Simulation summary

PET-MAD-S 1.6 (machine-learned potential) run on cubic Ta in Im-3m, cubic, +1% biaxial strain in the (001) plane, other dimensions held finished: strain energy E_s = 3.255 meV/atom, average in-plane normal stress (+ tensile, − compressive) = 2.814 GPa